Relaxed structures from a DFT study of these cases:
- an O vacancy with added NH near the interface of amorphous HfO2 on monolayer WS2
- an O vacancy near the interface of amorphous HfO2 on monolayer WS2

They can include metastable forms and reference structures, such as a clean host or a free molecule. Learned potentials proposed many of the starting structures, and made any amorphous part.

A periodic cell (H9Hf46NO95S32W16, charge +4), relaxed in r2SCAN+rVV10:
199
Lattice="12.6808 0 0 0 10.9819 0 0 0 19.6542" pbc="T T T"
S 8.152 1.576 1.589
S 11.39 1.566 1.632
S 0.288 4.296 1.643
S 6.553 4.325 1.632
S 9.772 4.29 1.591
S 1.855 7.071 1.643
S 8.144 7.059 1.589
S 11.368 7.056 1.56
S 6.559 9.831 1.625
S 9.768 9.822 1.562
S 0.294 9.852 1.623
S 4.972 1.592 1.676
S 3.409 4.327 1.706
S 4.975 7.094 1.671
S 3.428 9.843 1.662
S 1.852 1.594 1.781
W 9.756 0.662 3.134
W 8.165 3.406 3.149
W 9.759 6.148 3.113
W 8.171 8.898 3.135
W 11.366 8.899 3.118
W 6.591 0.671 3.191
W 5.01 3.419 3.24
W 11.357 3.412 3.179
W 0.244 6.144 3.171
W 3.416 6.172 3.242
W 6.58 6.167 3.183
W 1.858 8.905 3.203
W 5.004 8.912 3.222
W 0.238 0.642 3.265
W 3.441 0.657 3.288
W 1.839 3.44 3.3
S 9.778 9.791 4.646
S 8.188 1.588 4.715
S 11.294 1.574 4.73
S 6.627 4.343 4.747
S 9.752 4.335 4.705
S 8.196 7.076 4.703
S 11.313 7.067 4.651
S 0.24 9.77 4.737
S 6.625 9.817 4.746
S 5.049 1.582 4.799
S 0.201 4.352 4.781
S 3.445 4.363 4.831
S 1.805 7.077 4.763
S 5.027 7.083 4.783
S 3.422 9.787 4.805
S 1.937 1.622 4.938
N 2.101 1.691 6.499
H 8.935 10.066 6.718
H 4.697 2.726 7.171
H 8.922 3.306 7.171
H 10.948 7.306 7.238
O 11.738 10.608 7.207
O 11.924 2.588 7.435
O 3.321 6.769 7.431
O 11.893 7.421 7.403
O 8.996 10.768 7.373
O 5.159 3.52 7.499
Hf 10.608 1.157 7.625
O 1.541 4.785 7.577
H 6.304 5.242 7.612
O 4.124 9.722 7.807
O 8.859 2.72 7.944
O 1.723 9.707 7.911
O 5.795 5.973 7.982
Hf 3.612 4.939 8.117
Hf 2.935 0.393 8.24
O 5.002 1.017 8.193
Hf 0.973 2.909 8.308
O 10.873 4.961 8.384
O 7.36 8.892 8.446
Hf 12.453 9.217 8.383
Hf 12.651 5.791 8.576
Hf 6.557 2.407 8.742
Hf 3.047 8.194 8.688
Hf 5.784 10.114 8.865
O 1.091 7.494 9.057
O 7.338 0.587 9.233
O 1.066 1.106 9.158
O 2.938 3.156 9.222
Hf 6.947 7.013 9.345
O 8.841 6.339 9.376
O 10.507 8.743 9.368
Hf 8.919 9.968 9.41
O 10.367 0.593 9.476
O 7.26 4.272 9.493
Hf 9.435 4.33 9.611
O 5.086 8.073 9.603
O 0.525 4.142 9.892
O 3.468 5.586 9.982
O 3.043 10.95 10.199
O 0.244 9.676 10.301
O 12.023 6.457 10.439
O 5.756 2.437 10.521
O 10.959 3.132 10.565
O 2.857 8.159 10.836
O 8.228 8.45 10.822
O 5.659 10.508 10.797
Hf 10.014 7.272 10.928
O 8.37 2.563 10.951
Hf 1.013 0.45 11.118
O 6.335 6.185 11.105
Hf 0.667 7.896 11.185
Hf 10.154 1.502 11.332
Hf 2.68 3.926 11.261
O 8.703 10.849 11.305
O 10.061 5.271 11.353
Hf 4.389 6.803 11.389
Hf 6.933 0.997 11.497
Hf 6.63 4.105 11.535
Hf 12.019 4.614 11.65
Hf 3.889 10.059 11.831
O 1.655 2.249 11.945
O 1.371 5.394 11.897
O 4.622 4.399 12.072
O 11.427 8.208 12.09
O 11.911 0.705 12.171
O 5.093 8.491 12.445
O 1.898 10.202 12.431
Hf 8.098 9.231 12.772
O 4.402 0.511 13.022
O 6.626 2.425 13.022
O 7.996 4.62 13
O 9.104 7.329 12.966
O 1.284 7.831 13.033
O 3.567 6.543 13.242
O 7.01 10.841 13.235
O 9.629 1.632 13.284
O 12.155 3.481 13.314
O 9.797 9.761 13.525
O 2.634 3.946 13.562
O 11.997 6.048 13.555
Hf 1.621 6.005 13.974
Hf 11.03 0.3 14.14
Hf 1.192 2.532 14.098
Hf 10.894 7.875 14.065
O 5.834 5.902 14.174
Hf 8.356 2.972 14.276
Hf 4.446 4.426 14.44
Hf 7.881 6.223 14.38
Hf 4.913 7.751 14.354
O 7.04 8.262 14.401
Hf 1.459 9.399 14.363
Hf 5.704 0.818 14.476
O 12.096 9.521 14.547
O 1.563 0.498 14.627
O 3.418 9.077 14.814
O 4.619 2.458 15.115
Hf 11.392 4.719 15.132
O 9.814 6.103 15.109
O 12.292 1.714 15.328
O 0.767 4.489 15.262
O 10.018 3.213 15.436
O 1.283 7.469 15.361
O 7.355 1.731 15.513
O 7.64 4.475 15.504
O 3.199 5.632 15.513
O 5.557 10.208 15.681
O 10.033 0.488 15.813
O 9.746 8.661 15.884
O 2.119 2.557 16.072
O 11.817 6.58 16.267
O 5.072 7.718 16.381
O 7.69 6.875 16.485
O 5.125 4.447 16.604
Hf 6.938 8.84 16.628
O 1.496 9.625 16.613
Hf 1.139 0.681 16.689
Hf 3.735 9.453 16.853
Hf 11.071 2.051 17.026
Hf 4.079 2.428 17.095
O 11.666 4.075 17.126
Hf 10.004 7.053 17.088
Hf 0.671 7.687 17.21
O 7.93 10.479 17.181
O 3.192 0.488 17.285
Hf 1.072 3.947 17.253
Hf 7.031 5.021 17.331
O 11.925 0.076 17.393
Hf 10.107 10.128 17.366
Hf 7.603 1.517 17.48
Hf 3.632 5.927 17.454
O 1.431 5.882 17.842
O 2.901 7.862 17.817
O 5.658 1.528 17.903
O 11.449 8.387 17.937
O 0.389 2.18 17.988
O 3.072 3.943 18.079
O 9.609 1.231 18.203
O 7.687 3.395 18.15
O 5.498 9.371 18.181
O 9.008 5.63 18.264
O 8.805 8.466 18.282
H 5.694 10.253 18.536
H 9.387 4.807 18.596
O 5.492 6.025 18.56
H 5.646 6.896 18.951
H 8.701 8.191 19.199

A periodic cell (H9Hf46NO95S32W16, charge +2), relaxed in r2SCAN+rVV10:
199
Lattice="12.6808 0 0 0 10.9819 0 0 0 19.6542" pbc="T T T"
S 8.148 1.591 1.6
S 6.553 4.334 1.64
S 9.775 4.301 1.597
S 1.853 7.08 1.646
S 8.139 7.074 1.589
S 11.365 7.061 1.564
S 6.555 9.849 1.631
S 9.769 9.837 1.565
S 0.296 9.875 1.637
S 4.971 1.61 1.69
S 11.397 1.579 1.659
S 0.286 4.301 1.666
S 3.407 4.335 1.724
S 4.971 7.111 1.685
S 3.422 9.863 1.679
S 1.847 1.609 1.787
W 9.75 0.673 3.147
W 9.749 6.16 3.122
W 8.17 8.913 3.143
W 11.365 8.905 3.122
W 6.589 0.685 3.206
W 8.172 3.424 3.164
W 11.343 3.418 3.206
W 0.247 6.159 3.18
W 6.584 6.175 3.195
W 1.837 8.91 3.212
W 5.003 8.93 3.233
W 0.255 0.663 3.303
W 3.438 0.68 3.305
W 1.84 3.444 3.325
W 5.011 3.434 3.259
W 3.416 6.183 3.257
S 8.189 1.601 4.732
S 9.744 4.358 4.728
S 8.194 7.092 4.717
S 11.305 7.08 4.662
S 9.779 9.795 4.659
S 5.05 1.596 4.816
S 11.274 1.58 4.764
S 0.193 4.37 4.797
S 6.633 4.358 4.768
S 1.796 7.085 4.782
S 5.028 7.099 4.792
S 0.236 9.762 4.764
S 3.409 9.799 4.81
S 6.624 9.828 4.763
S 3.447 4.378 4.853
S 1.902 1.617 4.955
N 2.106 1.688 6.544
H 8.896 10.09 6.689
H 4.712 2.759 7.079
H 11.017 7.286 7.142
H 8.886 3.295 7.155
O 11.767 10.622 7.276
O 3.328 6.766 7.427
O 11.933 7.4 7.423
O 9.004 10.751 7.38
O 11.913 2.609 7.505
O 5.166 3.515 7.493
H 6.3 5.276 7.534
Hf 10.611 1.159 7.592
O 1.554 4.775 7.585
O 4.137 9.686 7.804
O 8.838 2.732 7.947
O 1.732 9.664 7.922
O 5.803 5.976 7.975
Hf 3.617 4.938 8.097
Hf 2.938 0.355 8.184
O 5.006 0.996 8.192
Hf 1.017 2.864 8.236
O 10.873 4.957 8.402
O 7.359 8.886 8.447
Hf 12.464 9.193 8.392
Hf 12.664 5.758 8.58
Hf 6.546 2.4 8.726
Hf 3.06 8.167 8.704
Hf 5.784 10.108 8.864
O 1.112 7.452 9.084
O 7.336 0.585 9.23
O 1.106 1.106 9.169
O 2.958 3.188 9.243
Hf 6.944 7.009 9.339
O 8.836 6.331 9.376
O 10.511 8.742 9.376
Hf 8.924 9.969 9.396
O 10.333 0.614 9.457
O 7.248 4.267 9.498
Hf 9.428 4.321 9.605
O 5.091 8.064 9.618
O 0.573 4.126 9.913
O 3.467 5.622 9.959
O 3.06 10.92 10.175
O 0.264 9.652 10.309
O 12.011 6.445 10.433
O 5.756 2.428 10.515
O 10.964 3.133 10.562
O 8.229 8.447 10.818
O 5.677 10.496 10.801
O 8.376 2.562 10.948
Hf 10.012 7.266 10.92
O 2.866 8.15 10.863
Hf 1.031 0.44 11.11
O 6.346 6.184 11.107
Hf 2.631 3.941 11.205
Hf 0.678 7.859 11.189
Hf 10.161 1.499 11.314
O 8.704 10.844 11.299
O 10.056 5.264 11.355
Hf 4.395 6.776 11.403
Hf 6.941 0.997 11.487
Hf 6.618 4.102 11.525
Hf 12.016 4.611 11.633
Hf 3.893 10.038 11.806
O 1.663 2.246 11.943
O 1.359 5.445 11.889
O 4.605 4.429 12.043
O 11.429 8.195 12.083
O 11.917 0.702 12.152
O 5.105 8.48 12.444
O 1.917 10.211 12.437
Hf 8.094 9.231 12.761
O 4.406 0.487 13.015
O 6.62 2.425 13.01
O 7.987 4.621 12.99
O 9.102 7.328 12.96
O 1.286 7.842 13.041
O 7.02 10.847 13.233
O 9.631 1.635 13.269
O 12.164 3.489 13.303
O 3.567 6.545 13.263
O 9.797 9.761 13.505
O 2.617 3.967 13.553
O 12 6.058 13.573
Hf 1.609 6.011 13.978
Hf 11.028 0.307 14.129
Hf 1.196 2.537 14.089
Hf 10.888 7.882 14.054
O 5.832 5.911 14.165
Hf 8.354 2.972 14.263
Hf 4.43 4.445 14.43
Hf 7.881 6.224 14.374
Hf 4.92 7.766 14.356
O 7.048 8.262 14.4
Hf 1.457 9.406 14.364
Hf 5.697 0.813 14.465
O 12.093 9.529 14.53
O 1.568 0.5 14.622
O 3.407 9.062 14.822
O 4.611 2.463 15.086
Hf 11.389 4.72 15.142
O 9.819 6.111 15.104
O 12.291 1.716 15.312
O 0.761 4.489 15.263
O 10.015 3.215 15.421
O 1.252 7.472 15.366
O 7.352 1.731 15.497
O 7.641 4.477 15.49
O 3.181 5.631 15.52
O 5.549 10.187 15.654
O 10.029 0.487 15.792
O 9.764 8.656 15.866
O 2.118 2.56 16.058
O 11.818 6.539 16.315
O 5.067 7.709 16.386
O 7.69 6.873 16.477
O 5.124 4.45 16.574
Hf 6.928 8.831 16.641
O 1.491 9.626 16.613
Hf 1.135 0.683 16.682
Hf 3.729 9.452 16.855
Hf 11.072 2.04 17.017
Hf 4.078 2.433 17.072
O 11.664 4.055 17.123
Hf 10.006 7.059 17.09
O 7.927 10.473 17.143
Hf 0.667 7.682 17.223
O 3.193 0.49 17.264
Hf 1.073 3.944 17.252
Hf 7.037 5.014 17.325
O 11.927 0.074 17.375
Hf 10.113 10.131 17.354
Hf 7.605 1.508 17.464
Hf 3.631 5.927 17.457
O 1.437 5.877 17.846
O 2.892 7.86 17.808
O 5.657 1.525 17.863
O 11.446 8.398 17.923
O 0.396 2.176 17.974
O 7.699 3.384 18.117
O 3.075 3.938 18.061
O 9.608 1.216 18.18
O 9.003 5.626 18.241
O 5.487 9.387 18.167
O 8.797 8.474 18.267
O 5.489 5.967 18.548
H 5.676 10.258 18.55
H 9.385 4.837 18.645
H 5.632 6.707 19.153
H 8.691 8.227 19.194

A periodic cell (H9Hf46NO95S32W16, charge +1, net moment 1 μB), relaxed in r2SCAN+rVV10:
199
Lattice="12.6808 0 0 0 10.9819 0 0 0 19.6542" pbc="T T T"
S 1.709 1.273 1.52
S 7.981 1.276 1.506
S 11.21 1.251 1.535
S 0.121 3.998 1.53
S 9.597 4.001 1.501
S 11.193 6.743 1.487
S 7.971 6.761 1.526
S 0.111 9.536 1.524
S 9.598 9.509 1.522
S 4.832 1.284 1.571
S 3.254 4.02 1.609
S 6.39 4.028 1.554
S 1.692 6.767 1.55
S 4.814 6.787 1.618
S 3.269 9.513 1.565
S 6.406 9.513 1.568
W 0.141 0.388 3.113
W 3.249 0.369 3.133
W 6.435 0.363 3.119
W 9.568 0.358 3.066
W 1.676 3.055 3.145
W 8.006 3.106 3.074
W 11.183 3.102 3.075
W 0.094 5.842 3.081
W 9.586 5.843 3.052
W 6.42 5.851 3.132
W 1.672 8.596 3.107
W 8.003 8.587 3.094
W 11.19 8.574 3.053
W 4.846 3.103 3.151
W 3.246 5.866 3.16
W 4.841 8.607 3.157
S 11.138 1.281 4.637
S 9.597 4.024 4.629
S 11.162 6.738 4.605
S 0.075 9.504 4.633
S 9.617 9.488 4.604
S 1.731 1.266 4.738
S 4.857 1.263 4.696
S 8.025 1.296 4.656
S 0.065 4.021 4.66
S 3.25 4.03 4.72
S 6.454 4.016 4.687
S 1.634 6.774 4.686
S 4.849 6.77 4.718
S 8.033 6.761 4.657
S 3.237 9.502 4.701
S 6.45 9.515 4.699
N 2.082 1.496 6.347
H 2.191 2.508 6.418
H 11.251 8.066 6.685
H 8.849 9.993 6.704
H 8.808 3.502 7.131
O 11.706 10.731 7.186
O 12.016 7.923 7.253
Hf 10.474 1.203 7.432
O 11.772 2.621 7.428
H 6.105 5.528 7.395
O 8.94 10.694 7.359
O 6.612 6.348 7.529
O 3.31 6.631 7.64
O 8.709 2.914 7.9
O 5.13 4.013 7.854
O 1.808 9.913 7.948
O 4.185 9.892 7.886
O 1.156 4.86 7.981
O 5.034 1.231 8.186
Hf 2.943 0.69 8.252
Hf 3.339 4.747 8.282
O 10.945 5.008 8.4
Hf 12.452 6.227 8.354
Hf 12.594 9.611 8.512
Hf 6.454 2.724 8.644
O 2.584 2.799 8.561
Hf 3.097 8.304 8.615
O 7.395 8.977 8.574
Hf 0.473 3.003 8.773
Hf 5.903 10.361 8.765
O 1.071 7.739 9.032
O 7.384 0.792 9.218
O 0.76 1.056 9.262
Hf 7.025 7.017 9.288
O 10.337 0.717 9.367
Hf 9.005 10.022 9.419
O 8.99 6.427 9.452
O 5.073 7.919 9.541
O 10.617 8.836 9.476
Hf 9.456 4.408 9.646
O 7.313 4.503 9.601
O 3.532 5.252 10.216
O 3.038 0.259 10.268
O 11.192 3.19 10.387
O 12.149 6.435 10.379
O 5.842 2.589 10.527
O 0.353 9.76 10.518
O 0.92 3.747 10.606
O 2.889 8.248 10.733
O 5.706 10.578 10.704
O 8.55 2.739 10.934
O 8.355 8.534 10.893
Hf 10.082 7.323 10.976
Hf 1.107 0.572 11.233
Hf 10.252 1.607 11.242
O 6.319 6.249 11.161
Hf 0.756 7.911 11.202
Hf 4.42 6.93 11.298
O 8.798 10.973 11.281
Hf 7.012 1.096 11.391
O 10.181 5.282 11.404
Hf 6.685 4.204 11.613
Hf 2.7 4.012 11.73
Hf 12.144 4.69 11.756
Hf 3.952 10.239 11.809
O 1.409 5.609 12.06
O 11.547 8.179 12.122
O 11.977 0.861 12.191
O 1.956 2.168 12.34
O 4.773 4.257 12.406
O 5.061 8.598 12.434
O 2.045 10.314 12.533
Hf 8.188 9.329 12.78
O 4.539 0.67 12.962
O 6.827 2.461 12.998
O 8.082 4.735 13.04
O 9.21 7.411 13.019
O 1.408 7.963 13.073
O 9.733 1.765 13.233
O 3.659 6.572 13.213
O 7.055 10.906 13.15
O 12.289 3.577 13.408
O 9.897 9.867 13.499
O 12.102 6.16 13.714
O 2.635 4.14 13.774
Hf 11.078 0.436 14.137
Hf 1.679 6.17 14.1
Hf 10.98 7.987 14.094
Hf 1.284 2.576 14.278
Hf 8.472 3.067 14.273
O 5.934 6.017 14.272
Hf 4.956 7.827 14.338
Hf 5.825 0.938 14.441
Hf 7.979 6.331 14.422
O 7.108 8.362 14.383
Hf 1.529 9.514 14.424
Hf 4.553 4.555 14.533
O 12.172 9.666 14.517
O 1.697 0.566 14.779
O 3.461 9.106 14.895
O 4.682 2.537 15.137
O 9.925 6.218 15.174
Hf 11.482 4.821 15.268
O 12.376 1.764 15.39
O 0.848 4.611 15.427
O 1.203 7.614 15.442
O 7.448 1.837 15.509
O 10.124 3.292 15.461
O 7.748 4.568 15.521
O 3.323 5.884 15.566
O 5.625 10.34 15.642
O 10.101 0.584 15.816
O 9.887 8.748 15.879
O 2.187 2.637 16.193
O 5.172 7.859 16.383
O 11.895 6.552 16.524
O 7.783 6.98 16.49
O 5.213 4.528 16.628
Hf 6.988 8.936 16.62
O 1.563 9.697 16.73
Hf 1.216 0.738 16.818
Hf 3.815 9.535 16.899
Hf 11.147 2.107 17.083
Hf 4.168 2.497 17.131
O 8.003 10.572 17.119
O 11.726 4.098 17.236
Hf 10.075 7.159 17.15
Hf 7.145 5.104 17.348
Hf 0.727 7.771 17.338
O 11.983 0.148 17.444
O 3.28 0.567 17.361
Hf 1.137 4.027 17.389
Hf 10.171 10.22 17.376
Hf 7.685 1.595 17.488
Hf 3.721 6.021 17.523
O 5.75 1.609 17.919
O 1.538 5.967 17.935
O 2.996 7.942 17.864
O 11.499 8.511 17.984
O 0.461 2.235 18.077
O 7.789 3.468 18.134
O 3.178 4.036 18.104
O 9.665 1.284 18.216
O 5.579 9.517 18.165
O 9.089 5.7 18.259
O 8.833 8.571 18.262
O 5.625 6.115 18.523
H 5.757 10.393 18.542
H 9.473 4.924 18.688
H 5.788 6.854 19.122
H 8.731 8.436 19.211

A periodic cell (H9Hf46NO95S32W16, charge +3, net moment 1 μB), relaxed in r2SCAN+rVV10:
199
Lattice="12.6808 0 0 0 10.9819 0 0 0 19.6542" pbc="T T T"
S 7.983 1.45 1.539
S 9.61 4.172 1.537
S 7.981 6.942 1.534
S 11.198 6.93 1.515
S 9.607 9.702 1.526
S 11.218 1.444 1.572
S 4.819 1.471 1.619
S 0.119 4.183 1.58
S 6.391 4.199 1.571
S 1.689 6.945 1.584
S 4.809 6.97 1.623
S 0.121 9.725 1.56
S 3.267 9.708 1.598
S 6.403 9.707 1.582
S 1.685 1.466 1.692
S 3.248 4.202 1.652
W 9.587 0.543 3.092
W 8.008 3.286 3.098
W 11.193 3.285 3.13
W 0.086 6.027 3.123
W 6.421 6.037 3.131
W 9.586 6.025 3.072
W 1.682 8.779 3.143
W 8.009 8.774 3.099
W 11.203 8.768 3.075
W 0.072 0.526 3.194
W 3.283 0.518 3.213
W 6.427 0.545 3.151
W 1.655 3.318 3.227
W 4.849 3.293 3.19
W 3.253 6.046 3.191
W 4.843 8.789 3.174
S 11.145 6.939 4.621
S 9.615 9.667 4.616
S 8.024 1.47 4.676
S 11.126 1.453 4.685
S 0.041 4.232 4.73
S 6.47 4.218 4.696
S 9.588 4.212 4.662
S 8.027 6.949 4.666
S 1.642 6.956 4.72
S 4.865 6.955 4.731
S 0.079 9.646 4.688
S 3.251 9.659 4.75
S 6.46 9.69 4.713
S 1.753 1.463 4.805
S 4.876 1.457 4.752
S 3.278 4.233 4.78
N 1.846 1.522 6.37
H 8.931 10.064 6.695
H 11.13 7.398 7.004
H 4.841 2.836 7.175
H 8.919 3.355 7.153
O 11.737 10.652 7.188
O 11.86 2.605 7.352
O 12.013 7.508 7.377
O 8.989 10.746 7.374
O 5.312 3.615 7.521
H 6.312 5.34 7.465
Hf 10.576 1.171 7.559
O 1.52 4.877 7.619
O 3.329 6.774 7.56
O 4.158 9.882 7.812
O 8.861 2.786 7.941
O 5.862 6.053 7.936
O 1.746 9.879 7.957
Hf 3.625 4.902 8.108
O 5.143 1.101 8.198
Hf 3.013 0.653 8.282
Hf 0.877 2.982 8.264
O 2.967 2.829 8.392
O 10.974 5.005 8.435
Hf 12.504 9.322 8.373
O 7.411 8.888 8.483
Hf 0.034 5.906 8.604
Hf 3.054 8.354 8.621
Hf 6.67 2.474 8.753
Hf 5.854 10.169 8.829
O 1.108 7.63 9.081
O 1.028 1.235 9.214
O 7.413 0.615 9.259
Hf 7.002 6.981 9.34
O 10.376 0.637 9.445
O 8.922 6.382 9.4
O 10.577 8.77 9.405
Hf 8.973 9.975 9.413
O 7.329 4.373 9.537
Hf 9.506 4.371 9.629
O 5.118 8.1 9.562
O 0.63 4.166 9.918
O 3.615 5.262 10.085
O 3.078 0.159 10.238
O 0.256 9.802 10.317
O 5.829 2.484 10.531
O 12.136 6.501 10.517
O 11.035 3.158 10.573
O 2.88 8.249 10.737
O 5.68 10.543 10.766
O 8.434 2.6 10.913
O 8.292 8.464 10.854
Hf 10.083 7.306 10.95
Hf 1.048 0.549 11.124
O 6.302 6.196 11.113
Hf 0.69 8.043 11.2
Hf 10.207 1.526 11.309
Hf 4.403 6.958 11.267
O 8.761 10.868 11.318
O 10.147 5.303 11.367
Hf 6.991 1.008 11.481
Hf 2.826 3.992 11.646
Hf 6.706 4.121 11.583
Hf 12.107 4.627 11.649
Hf 3.928 10.188 11.847
O 1.423 5.371 12.01
O 1.77 2.301 12.051
O 11.479 8.282 12.117
O 11.966 0.789 12.194
O 4.783 4.173 12.35
O 5.056 8.546 12.444
O 1.93 10.243 12.42
Hf 8.158 9.254 12.781
O 4.461 0.623 13.02
O 6.777 2.403 13.033
O 8.079 4.652 13.02
O 9.179 7.36 12.995
O 1.393 7.879 13.021
O 3.623 6.491 13.091
O 7.018 10.825 13.209
O 9.683 1.677 13.27
O 12.225 3.546 13.363
O 9.839 9.812 13.549
O 12.079 6.131 13.631
O 2.692 4.005 13.72
Hf 1.67 6.08 14.024
Hf 10.948 7.928 14.095
Hf 11.06 0.355 14.152
Hf 1.226 2.555 14.184
O 5.913 5.923 14.194
Hf 8.438 3.005 14.305
Hf 4.907 7.707 14.328
Hf 7.948 6.267 14.403
O 7.056 8.284 14.377
Hf 1.509 9.455 14.374
Hf 5.796 0.869 14.483
Hf 4.568 4.445 14.523
O 12.153 9.587 14.537
O 1.638 0.538 14.661
O 3.466 9.096 14.811
O 9.885 6.147 15.143
O 4.684 2.468 15.17
Hf 11.462 4.772 15.18
O 0.842 4.556 15.332
O 12.35 1.744 15.364
O 1.271 7.545 15.373
O 7.42 1.77 15.542
O 10.096 3.25 15.454
O 7.693 4.512 15.515
O 3.355 5.852 15.467
O 5.598 10.297 15.705
O 10.084 0.537 15.827
O 9.834 8.693 15.886
O 2.156 2.589 16.121
O 11.883 6.574 16.369
O 5.133 7.786 16.352
O 7.75 6.919 16.48
O 5.183 4.494 16.616
Hf 6.973 8.875 16.612
O 1.553 9.666 16.629
Hf 1.181 0.71 16.738
Hf 3.798 9.5 16.848
Hf 11.12 2.08 17.064
Hf 4.131 2.437 17.142
Hf 10.069 7.099 17.123
O 11.719 4.093 17.169
O 7.981 10.508 17.158
O 3.24 0.523 17.326
Hf 1.12 3.982 17.316
Hf 7.11 5.06 17.349
Hf 0.722 7.735 17.251
O 11.975 0.109 17.417
Hf 10.158 10.169 17.381
Hf 7.653 1.537 17.519
Hf 3.701 5.992 17.46
O 1.515 5.929 17.848
O 2.966 7.911 17.814
O 5.713 1.575 17.954
O 0.442 2.206 18.033
O 11.506 8.444 17.957
O 7.765 3.425 18.137
O 3.141 3.998 18.068
O 9.655 1.246 18.222
O 5.553 9.381 18.172
O 9.064 5.662 18.258
O 8.851 8.504 18.274
O 5.569 6.086 18.527
H 5.754 10.229 18.596
H 9.444 4.867 18.651
H 5.726 6.909 19.008
H 8.731 8.283 19.204
